{"compound": "CuAl2-type CrSb₂", "system": "FM spin arrangement", "method": "rSCAN", "N(E) within ~0.4 eV of E_F [states/eV per atom]": 0.572, "spin polarisation in the vicinity of the Fermi level [%]": 14.69, "largest local magnetic moment (spin contribution) [μB]": 2.730, "experiment": "CrSb2 (marcasite/loellingite type, Pnnm): ordered moment 1.94 μB (for Cr, 4 K, neutron diffraction)"}
{"compound": "FeIrP", "space_group": "#38", "system": "(001)-plane biaxial strain: -1%", "method": "PET-OMat-S (machine-learned potential)", "strain energy E_s [meV per atom]": 1.815, "avg. in-plane stress (+ = tension) [GPa]": -2.301}
{"compound": "ordered Cd₀.₅Zn₀.₅O", "space_group": "#123", "system": "at 1 GPa", "method": "r2SCAN+rVV10", "calculated band gap [eV]": 0.00}
{"compound": "PbSiN2", "space_group": "P3m1", "method": "LDA", "hole effective mass m_h* harmonically averaged over directions [m0]": 0.431}